Calculated properties

## gaseous Ru(allyl)Cl(CO)2, name: (allyl)dicarbonylchlororuthenium
PBE0-D3(BJ)//ωB97X-D3(BJ) results
remark: not checked against measurements
vertical ionization energy: 8.77 eV
IE_ad: 8.15 eV
VEA: 1.59 eV
EA (adiabatic): 2.01 eV
vertical detachment energy of the anion: 2.45 eV

## gaseous Mo(NMe2)3, name: tris(dimethylamido)molybdenum
B2GP-PLYP-D3(BJ)//ωB97X-D3(BJ) results
remark: not checked against measurements
vertical ionization energy: 7.04 eV

## gaseous NF2Br, name: bromodifluoroamine
B2GP-PLYP-D3(BJ)//ωB97X-D3(BJ) results
vertical ionization energy: 11.51 eV

## gaseous Ti(NEtMe)4, name: tetrakis(ethylmethylamido)titanium
B2GP-PLYP-D3(BJ)//ωB97X-D3(BJ) results
remark: not checked against measurements
vertical ionization energy: 7.21 eV
IE_ad: 6.59 eV
EA (adiabatic): 0.14 eV
vertical detachment energy of the anion: 0.63 eV

## gaseous MoBr5, name: molybdenum pentabromide
r²SCAN-D4//ωB97X-D3(BJ) results
remark: not checked against measurements
vertical ionization energy: 8.43 eV
VEA: 3.21 eV
EA (adiabatic): 3.94 eV
vertical detachment energy of the anion: 3.83 eV

## gaseous IrCl2, name: iridium dichloride
B2GP-PLYP-D3(BJ)//ωB97X-D3(BJ) results
remark: not checked against measurements
vertical ionization energy: 9.91 eV
IE_ad: 9.89 eV
VEA: 2.94 eV
EA (adiabatic): 3.06 eV
vertical detachment energy of the anion: 3.20 eV

## gaseous BH2F, name: fluoroborane
ωB97M-V//ωB97X-D3(BJ) results
vertical ionization energy: 12.56 eV
IE_ad: 11.83 eV

## gaseous WCl(NH2), name: amidochlorotungsten
B2GP-PLYP-D3(BJ)//ωB97X-D3(BJ) results
remark: not checked against measurements; a ground state's spin is unsure
vertical ionization energy: 7.78 eV
IE_ad: 7.22 eV
VEA: 1.10 eV
EA (adiabatic): 1.29 eV

## gaseous CH3CF2, name: 1,1-difluoroethyl radical
B2GP-PLYP-D3(BJ)//ωB97X-D3(BJ) results
remark: not checked against measurements
vertical ionization energy: 9.23 eV
vertical detachment energy of the anion: 1.60 eV

## gaseous Ni(dmap), name: (1-dimethylamino-2-propoxo)nickel
PBE0-D3(BJ)//ωB97X-D3(BJ) results
remark: not checked against measurements
vertical ionization energy: 6.43 eV
IE_ad: 6.27 eV
VEA: 0.24 eV

## gaseous Ru(allyl)Br(CO), name: (allyl)bromo(carbonyl)ruthenium
B2GP-PLYP-D3(BJ)//ωB97X-D3(BJ) results
remark: not checked against measurements
vertical ionization energy: 8.60 eV
IE_ad: 8.34 eV
VEA: 0.77 eV
EA (adiabatic): 1.68 eV
vertical detachment energy of the anion: 3.12 eV

## gaseous TaF5(NHMe2), name: (dimethylamine)pentafluorotantalum
ωB97M-V//ωB97X-D3(BJ) results
remark: not checked against measurements
vertical ionization energy: 11.84 eV
adiabatic ionization energy (AIE) with the cation as a loose complex of fragments: 9.27 eV
EA (adiabatic): 0.48 eV
vertical detachment energy of the anion: 1.24 eV

## gaseous AlH2(hmds), name: (bis(trimethylsilyl)amido)dihydridoaluminium
B2GP-PLYP-D3(BJ)//ωB97X-D3(BJ) results
vertical ionization energy: 8.91 eV

## gaseous BrF, name: bromine monofluoride
CCSD(T)//ωB97X-D3(BJ) results
remark: not checked against measurements
vertical ionization energy: 11.72 eV
IE_ad: 11.66 eV
VEA: 0.84 eV
EA (adiabatic): 2.20 eV
vertical detachment energy of the anion: 3.67 eV

## gaseous Co(EtCp), name: (ethylcyclopentadienyl)cobalt
CCSD(T)//ωB97X-D3(BJ) results
vertical ionization energy: 6.61 eV
IE_ad: 6.59 eV

## gaseous BH(NEt2), name: (diethylamido)hydridoboron
r²SCAN-D4//ωB97X-D3(BJ) results
remark: not checked against measurements
vertical ionization energy: 7.50 eV
IE_ad: 6.19 eV

## gaseous IrOBr3, name: tribromooxoiridium
CCSD(T)//ωB97X-D3(BJ) results
remark: not checked against measurements
vertical ionization energy: 9.56 eV
IE_ad: 9.54 eV
VEA: 2.86 eV

## gaseous CrO2Cl, name: chlorodioxochromium
PBE0-D3(BJ)//ωB97X-D3(BJ) results
remark: not checked against measurements; the double hybrid and the other functionals disagree
vertical ionization energy: 11.08 eV
IE_ad: 10.71 eV
VEA: 3.10 eV
EA (adiabatic): 3.52 eV

## gaseous GeH(OMe), name: hydrido(methoxo)germanium
ωB97M-V//ωB97X-D3(BJ) results
remark: not checked against measurements
vertical ionization energy: 9.34 eV
IE_ad: 8.77 eV
VEA: 0.35 eV
EA (adiabatic): 0.57 eV
vertical detachment energy of the anion: 0.71 eV

## gaseous BCl(AsH3), name: (arsine)chloroboron
B2GP-PLYP-D3(BJ)//ωB97X-D3(BJ) results
remark: not checked against measurements; the neutral has a lower form
vertical ionization energy: 9.08 eV
IE_ad: 7.12 eV
adiabatic EA with rearrangement of the anion: 3.18 eV

## gaseous SnS2, name: tin disulfide
ωB97M-V//ωB97X-D3(BJ) results
remark: not checked against measurements
vertical ionization energy: 9.74 eV
IE_ad: 9.65 eV
VEA: 0.97 eV
EA (adiabatic): 2.29 eV
vertical detachment energy of the anion: 3.09 eV

## gaseous ZrCl4(OH2), name: aquatetrachlorozirconium
r²SCAN-D4//ωB97X-D3(BJ) results
remark: not checked against measurements
vertical ionization energy: 10.56 eV
IE_ad: 9.95 eV
VEA: 0.76 eV
EA (adiabatic): 1.34 eV
vertical detachment energy of the anion: 1.87 eV

## gaseous Sn(iPr), name: isopropyltin
B2GP-PLYP-D3(BJ)//ωB97X-D3(BJ) results
remark: not checked against measurements
vertical ionization energy: 6.59 eV
IE_ad: 6.55 eV
VEA: 0.86 eV
EA (adiabatic): 0.97 eV
vertical detachment energy of the anion: 0.97 eV

## gaseous CoF(CO), name: carbonylfluorocobalt
r²SCAN-D4//ωB97X-D3(BJ) results
remark: not checked against measurements
vertical ionization energy: 9.68 eV
IE_ad: 9.33 eV
EA (adiabatic): 1.76 eV

## gaseous Zn(OSiH3), name: (siloxo)zinc
r²SCAN-D4//ωB97X-D3(BJ) results
remark: not checked against measurements
vertical ionization energy: 9.07 eV
VEA: 1.83 eV
EA (adiabatic): 2.05 eV
vertical detachment energy of the anion: 2.46 eV

## gaseous Lu(OH), name: hydroxolutetium
r²SCAN-D4//ωB97X-D3(BJ) results
remark: not checked against measurements
vertical ionization energy: 6.45 eV
IE_ad: 6.39 eV

## gaseous SnEt3Cl, name: chlorotriethyltin
r²SCAN-D4//ωB97X-D3(BJ) results
remark: not checked against measurements
vertical ionization energy: 8.73 eV
IE_ad: 8.11 eV
EA (adiabatic): 0.31 eV
vertical detachment energy of the anion: 1.85 eV

## gaseous AuBr2, name: gold dibromide
PBE0-D3(BJ)//ωB97X-D3(BJ) results
remark: not checked against measurements
vertical ionization energy: 9.92 eV
VEA: 4.02 eV
EA (adiabatic): 4.10 eV
vertical detachment energy of the anion: 4.21 eV

## gaseous CoCl2(NH3), name: amminedichlorocobalt
r²SCAN-D4//ωB97X-D3(BJ) results
remark: not checked against measurements
vertical ionization energy: 8.76 eV
IE_ad: 8.54 eV
VEA: 1.40 eV
electron affinity (adiabatic, anion in loosely held pieces): 1.67 eV
VDE (fragmented anion, loosely held together): 2.84 eV

## gaseous BiH2, name: bismuth dihydride
ωB97M-V//ωB97X-D3(BJ) results
remark: not checked against measurements
vertical ionization energy: 8.16 eV
VEA: 1.25 eV
EA (adiabatic): 1.29 eV
vertical detachment energy of the anion: 1.27 eV